Computed values

bare Mo(110), band of the C-C stretch of CH2 bonded to C and two Mo (mixed with the wag of CH2 bonded to C and two Mo; one mode per cell) at the reacting site after the step Et* → CH2=CH2* + H* (earlier: Et is adsorbed alone), 1.1 nm² cell | r²SCAN+rVV10 (remark: not checked against measurements; the product may have lower forms) | out-of-plane IR intensity per cell: 0.5 km/mol
hafnon (HfO4Si), complex formed by Si-site B and an O vacancy defect, charge 0, spin 1/2, about Cs symmetry, nucleus: Si with 4 O at 1.62 to 1.64 Å, 2.95 Å from the atom with the most spin | DD-PBE0 on HSE06 geometries | N↑ − N↓ in the atom's Voronoi cell: 0.008 electrons
N vacancy with added O near the interface of Si3N4 on the polar faces of GaN, 1.5 Å into amorphous Si3N4 from interface 1 (Ga face, (0001), of GaN) | hybrid DFT (HSE06) (remark: one site in one model; the defect moves or rebonds away from this site; not checked against measurements) | E_bind of O (isolated-atom reference, positive = stable against loss of the atom), same charge +1 with and without the atom: 7.68 eV | E_bind of O (isolated-atom reference, positive = stable against loss of the atom), same charge 0 with and without the atom: 7.09 eV | E_bind of O (isolated-atom reference, positive = stable against loss of the atom), same charge -1 with and without the atom: 7.06 eV | binding energy relative to an isolated O atom (positive if bound) with the Fermi level at the valence band maximum of GaN: 7.68 eV | energy released on binding a free O atom with the Fermi level in the middle of the GaN band gap: 7.68 eV | O removal energy referenced to the free atom at EF = Ev + Eg of GaN (positive if bound): 7.06 eV
the aqueous oxidation of the Ge-H bond of Ge(GeH3)2(OH)-H (a cluster model of germanium) by HO2⁻, 3 further explicit waters, etchant at 1 mol/L, an alternative to the lowest path found, multistep oxidation | ωB97M-V/SMD//B3LYP-D4 (remark: this method missed its lab check; rough, as a constrained structure stands in for a saddle; probably too high, as this functional overestimates saddles with a long O-O bond; ωB97M-V's barriers for Ge and SiGe are far above those from measured etch rates) | Δ‡G at 25 °C (greatest increase from the reactants or any preceding local minimum): 121.8 kJ mol⁻¹
bare NiSi(010), in the setting Pnma, whose b is the shortest axis, Si atom (bonded to 2 H and 2 N, and to 2 Ni of the surface) of intact adsorbed SiH2(NHtBu)2, coverage 0.44 per nm² | PBEsol ΔSCF on r²SCAN+rVV10 geometries (remark: not checked against measurements; the thin slab distorts; the surface is metastable, as it has a lower form) | core-level Si 2p3/2 binding-energy shift (relative to Si bonded to 2 H and 2 N in gaseous SiH2(NHtBu)2, after adding the adsorbate-free surface's work function): -0.32 eV
otherwise H-terminated InN(0001), reaction H2O(g) + Cl* → OH* + HCl(g) (exchange with a surface group; the molecule's H atom bonds to the surface group's Cl atom, and the rest of the molecule stays on the surface) at a surface In atom, H coverage of 3/4 monolayer, adjacent In-H group, surface supercell of 1.30 nm² | r²SCAN+rVV10 (remark: not checked against measurements) | adsorption energy of the reactant before it reacts (negative values mean binding): -1.41 eV | energy of the separated products relative to the separated reactants: 0.64 eV
wurtzite GaN (P6_3mc, #186), complex formed by Ga-site Fe and Ga-site Zn, charge 0, spin 2, about C1 symmetry, nucleus: Ga with 4 N at 1.94 to 1.97 Å, 3.2 Å from the atom with the most spin | hybrid DFT (HSE06) (remark: the isotropic part lacks core polarization) | isotropic hyperfine parameter a(⁶⁹Ga): 23.8 MHz | Ga-69 dipolar hyperfine constant A_dip (A∥ = A_iso + 2A_dip): 1.82 MHz
scission of surface-bound RhCl(CO)2 into surface-bound RhCl(CO) and CO on Rh(211) predosed with B to 10.3 atoms/nm², 1.07 nm² of surface per periodic cell | harmonic transition-state theory on r²SCAN+rVV10//rev-vdW-DF2 (remark: the same calculation in rev-vdW-DF2 missed its lab check on clean surfaces' barriers; it may split as it lands; the slab's lower magnetic state isn't used; may be too fast, as any rise to the separated fragments isn't counted) | base-10 logarithm of the forward reaction rate constant in s⁻¹ at 200 °C: 11.0 | base-10 logarithm of the forward reaction rate constant in s⁻¹ at 300 °C: 11.4 | base-10 logarithm of the forward reaction rate constant in s⁻¹ at 400 °C: 11.6
monoclinic O2Zr (P2_1/c, #14), complex formed by O-site Cl and O-site N, charge -1, spin 1/2, on the O site with 4 Zr at a mean 2.21 Å and the O site with 3 Zr at a mean 2.09 Å, about C1 symmetry, nucleus: Zr with 6 O at 2.10 to 2.28 Å and 1 Cl at 2.42 Å, with the most spin | hybrid DFT (HSE06) (remark: hardly checked against measurements for such a metal; much of the isotropic part may be the PAW potential's error; the isotropic part is numerically unsure by about 3 MHz; the orbital term is left out, and may be large; the isotropic part lacks core polarization) | A(⁹¹Zr) principal value (smallest in magnitude): 40.9 MHz | intermediate-magnitude principal value of the ⁹¹Zr hyperfine tensor: 61.6 MHz | A(⁹¹Zr) principal value (largest in magnitude): 82.2 MHz
β-N4Si3 (P6_3/m, #176), Au in an interstitial position, +1 charge state, excluding phonon scattering by free carriers, isotropic average | r²SCAN + T-matrix and Boltzmann transport (remark: this method missed its lab check on dopants that give free carriers; the defect's scattering is probably a little low; this method makes the pure crystal's conductivity far too high) | lattice thermal conductivity at 300 K for a defect concentration of 1 × 10¹⁷ cm⁻³: 204 W/(m K) | phononic thermal conductivity at 300 K with 1 × 10¹⁸ defects per cubic centimeter: 199 W/(m K) | lattice thermal conductivity κl (300 K, 1e19 defects/cm³): 176 W/(m K) | κph (T = 300 K, N_def = 1 × 10²⁰ cm⁻³): 117 W/(m K) | 300 K lattice thermal conductivity at a defect density of 1E21 cm-3: 39.4 W/(m K)
amorphous SiO2 with a free OH density of 1.4 nm⁻², etch step (*O)2Si(OH)2 + H2O(g) + H2O(g) → (*O)Si(OH)3 + *OH + H2O(g) (H2O breaking the Si-O back bond, with a second H2O as the proton's relay; once the site has reacted with 1 H2O), Si site with initial Si-O bond lengths of 1.61, 1.63, 1.63 and 1.64 Å, cleavage of the 1.61 Å bond, 1.45 nm² surface cell | RPBE//r²SCAN+rVV10 (remark: not checked against measurements; one patch of a glass that a learned potential made; one site of one small amorphous model; the surface is metastable, as it has a lower form) | simultaneous adsorption energy of both reactant molecules (below zero when bound): -1.31 eV | ΔE_rxn with reactants and products at infinite separation: 0.15 eV | ΔE on going from isolated reactants to isolated products at the preferred site among those tested: -0.27 eV | reaction energy from separated reactants to adsorbed products: 0.12 eV
a-In–Ga–Zn–O with cation ratio In:Ga:Zn = 1:2:1, In atom (bonded to 5 O at 1.99 to 2.30 Å), quenched structure 8, no defects | r²SCAN with semicore states (remark: such values missed their lab check, which had only other elements; a learned potential made the glass; the sign means little, as η is near 1) | ¹¹⁵In quadrupole coupling C_Q (eQV_zz/h): -332 MHz
amorphous In-Ga-Zn oxide (In:Ga:Zn = 3:2:1), O atom (neighbours Ga at 1.80 Å (which has 4 O), In at 2.10 Å (5 O), In at 2.16 Å (6 O)), defect-free, quenched sample 6, 1 eV broadening, energy scale calibrated to ZnO's measured peak | LAK with a full core hole on r²SCAN geometries (remark: not checked against measurements; a learned potential made the glass) | absolute height of the 1st of 2 peaks in the oxygen K-edge absorption spectrum: 1.35 Mb | O K-edge XANES peak height (absolute cross section, 2nd of 2 peaks): 0.77 Mb
CoCp(CO)2 adsorbed on Ge(100)-(2×1), with one OH and one H on each dimer, and every OH on the same side of the row, coverage 0.78 per nm², intact | RPBE-D3//r²SCAN+rVV10 (remark: not checked against measurements; at best metastable, as a reacted form is lower in r2SCAN+rVV10) | adsorption energy (negative if bound): -0.59 eV
Al2La (Fd-3m, #227), complex formed by C in an interstitial position and a La vacancy defect | LAK + defect scattering theory (remark: not checked against measurements; a host atom left its site as it relaxed) | residual resistivity increase per at.% of defects, dilute limit: 69.5 μΩ cm per at.%
monoclinic (P21/c) ZrO2 with Y on 12.5% of the cation sites, Si on 6.25% of the cation sites and compensating vacancies on 3.12% of the O sites, stress-free, one quasi-random Zr26Y4Si2O62 cell | DFT (r2SCAN) (remark: the monoclinic phase is strongly distorted) | tr(ε^S)/3 (static, relative): 18.8 | smallest principal component of the clamped static dielectric tensor: 16.5 | median principal value of the static relative permittivity tensor, constant strain: 18.6 | highest principal component of the static clamped-strain permittivity: 21.2